At the optPBE-vdW level, hydrogen on the oxygen site (next to 2 La and 2 Sr) in SrLa2O4 in Cmcm, orthorhombic (1 out of 16) shows a calculated widest gap near the Fermi level of 2.672 eV and a calculated gap between filled and empty levels of 0.000 eV. At the r2SCAN meta-GGA level, a (10-10)-oriented surface of delafossite silver aluminium oxide in R-3m, rhombohedral (slab thickness = 5.0 Å) shows a surface energy of 1.7 J/m2. According to HSE06 hybrid DFT, niobium on the tantalum site in Na3TaS4 (sodium tetrathiotantalate) in I-42m, tetragonal (1 out of 5) has a lattice constant a of 6.197 Å, a lattice constant c of 11.85 Å, a mean distance from the doped site to its 4 nearest neighbours of 2.273 Å and a change in volume per atom of -0.007 %. According to BEEF-vdW, antimony on the manganese site in Heusler MnCo2Ge (1 out of 8) (remark: doubtful: it includes the strain energy of another functional's geometry) has a substitution energy of 2.2 eV. At the DFT (PBEsol) level, a (110)-oriented surface of Ta2NbWC4 in P4mm, tetragonal (slab thickness = 8.8 Å) shows a density of states within about 0.2 eV of the Fermi level of 0.487 states/eV per atom. At the HSE06 hybrid DFT level, titanium on the vanadium site (site 1 of 2) in TaV3Mo4 in Pmmm, orthorhombic (1 out of 12) (remark: doubtful: it includes the strain energy of another functional's geometry) shows a substitution energy of 0.5 eV. According to HSE06 hybrid DFT, Ba2SrMnO6 in Fm-3m, cubic has a largest spin moment on one atom of 2.914 μB. At the r2SCAN meta-GGA level, a (100)-oriented surface of La3Ni in Pnma, orthorhombic (slab thickness = 3.5 Å) shows a work function of 2.9 eV. When undoped LiNbO3 (R3c) is measured, the optical gap is 3.8 eV (single crystal, approximate, absorption edge at 330 nm). At the HSE06 hybrid DFT level, palladium on the lithium site in ilmenite-type lithium metaniobate in R-3, rhombohedral (1 out of 8) (remark: doubtful) shows a calculated widest gap near the Fermi level of 1.912 eV. According to HISS, V6SnGe in Pm-3 has a density of states within about 0.4 eV of the Fermi level of 0.800 states/eV per atom. At the HSE06 hybrid DFT level, the (11-20) surface of Ti4AuC2Sb in P-6m2 (6.2 Å film) shows a density of states within about 0.2 eV of the Fermi level of 0.458 states/eV per atom. At the r2SCAN meta-GGA level, a film, in (311) orientation, of AuAl2 (gold dialuminide) (~13 Å thick, outermost Al replaced by Sn) shows a work function of 4.7 eV. At the DFT (PBEsol) level, a (001)-oriented surface of MnP-type nickel monosilicide (slab thickness = 11.0 Å) shows a density of states within about 0.2 eV of the Fermi level of 0.387 states/eV per atom. According to r2SCAN meta-GGA, antimony on the bismuth site in La8Bi3Te4Se in R-3m, rhombohedral (1 out of 6) has a lattice constant a of 9.203 Å, a lattice constant c of 22.55 Å, a mean distance from the doped site to its 6 nearest neighbours of 3.213 Å and a change in volume per atom of -0.290 %. According to r2SCAN+SOC, Pt2AgTe3 in P-3m1 has a density of states within about 0.4 eV of the Fermi level of 0.303 states/eV per atom. As measured, Cu2ZnSnSe4 (I-4) has a band gap of 1.0 eV (tetragonal). At the M06-HF level, kesterite Cu2ZnSnSe4 in I-4 (remark: doubtful) shows a calculated widest gap near the Fermi level of 6.150 eV. At the HSE06 hybrid DFT level, a (10-11)-oriented surface of Cu2SnP2 in P-3m1, trigonal (slab thickness = 5.9 Å) shows a calculated band gap of 0.0 eV. According to HSE12s, rhombohedral elemental antimony in R-3m, rhombohedral has a density of states within about 0.4 eV of the Fermi level of 0.133 states/eV per atom. At the HSE06 hybrid DFT level, a (001)-oriented surface of CdSnGe2O6 in C2/c, monoclinic (slab thickness = 7.9 Å) shows a calculated band gap of 2.4 eV. At the r2SCAN meta-GGA level, a (11-20)-oriented surface of Rb2RhF6 in P-3m1, trigonal (slab thickness = 5.9 Å) shows an electron affinity of 5.4 eV. According to r2SCAN meta-GGA, a neutral gold-on-titanium antisite in TiAu in P4/mmm, tetragonal (32-site supercell, μ_Au at the Au-rich limit) has a formation energy of -0.2 eV. According to DFT (PBEsol), a (111)-oriented surface of Rb2PdI6 (rubidium hexaiodopalladate(IV)) in Fm-3m, cubic (slab thickness = 6.4 Å) has an electron affinity of 5.1 eV. According to r2SCAN meta-GGA, iron on the tungsten site (next to 2 Ge and 8 Si) in WMoGeSi3 in P4/mmm, tetragonal (1 out of 8) has a substitution energy of 1.3 eV. According to DFT (PBEsol), the (311) surface of Mg2Si in Fm-3m (17.2 Å film) has a surface energy of 1.3 J/m2. According to HISS, an atomically thin sheet of Hf3PtSe8 in C2/m, monoclinic (number of layers: 2) has an ionization energy of 6.1 eV. According to r2SCAN meta-GGA, a (0001)-oriented surface of V4W in R-3m, rhombohedral (slab thickness = 13.0 Å) has a mean distance to the nearest neighbour of 2.487 Å, a distance between the film's outermost nuclei of 11.51 Å and a shortest distance between two atoms of 2.331 Å. According to DFT (PBEsol), a (110)-oriented surface of CaYPt2 in P4/mmm, tetragonal (slab thickness = 4.9 Å) has a density of states within about 0.2 eV of the Fermi level of 0.506 states/eV per atom. At the DFT (PBEsol) level, a neutral lanthanum-on-lutetium antisite (site 1 of 2) in La3LuO6 in R-3, rhombohedral (supercell of 40 atoms) shows a calculated widest gap near the Fermi level of 3.569 eV and a calculated gap between filled and empty levels of 3.569 eV. According to rVV10, neutral interstitial fluorine in Bi2Sb2SeTe5 in C2/m, monoclinic (vs. pure elements, 30 atoms/cell) has a formation energy of -2.0 eV. According to HSE06 hybrid DFT, a neutral carbon-site vacancy in Ti6CN in P-31c, trigonal (supercell of 48 atoms) (remark: doubtful: the average over energy may be far from the value at the Fermi level itself, and can even change the other way) has a density of states within about 0.4 eV of the Fermi level of 0.519 states/eV per atom. At the DFT (PBEsol) level, a (100)-oriented surface of Cd4HgSSe4 in Imm2, orthorhombic (slab thickness = 4.3 Å) shows an ionization energy of 5.7 eV. At the r2SCAN meta-GGA level, a film, in (11-20) orientation, of YNi2Ga (approximately 12 Å thick, indexed in the ordered unit cell, with In on the outermost Ga sites) shows a work function of 4.3 eV.